First-principles data

formula; system; theory; remark; result
Si0.5Ge0.5(100) with Si–OH and Ge–H on every dimer, alternating sides along the dimer row; "O atom (bonded to Mo; one of 2 alike) of intact adsorbed MoO2Cl2, coverage 0.82 per nm²"; HSE06 ΔSCF on r²SCAN+rVV10 geometries; "not checked against measurements; one random arrangement of the alloy; at best metastable, as a reacted form is lower; less sure, as electrons probably drifted into a level that the hole pulls down"; ΔE_B(O 1s) relative to Mo-bonded O in MoO2Cl2 gas -3.05 eV
a-SiO2/a-InGaZnO4 interface with a nearby oxygen vacancy; 4.2 Å into the amorphous InGaZnO4 from interface 1, at a site bonded to 1 Ga + 2 In, Fermi level at the VBM of amorphous InGaZnO4, against O2 molecules; HSE06; "one site in one model; a nearby site is lower; a lower state of another sort isn't counted; a lower structure may be missing; not checked against measurements"; formation energy of the defect with charge q = +2 -1.74 eV